r²SCAN run on Hf3Sc3Rh4In6 (space group Amm2) (remark: doubtful) finished: ΔH_mix relative to Hf3Rh2In3 (P-62m) and Sc3Rh2In3 (P-62m) = -2.305 meV atom⁻¹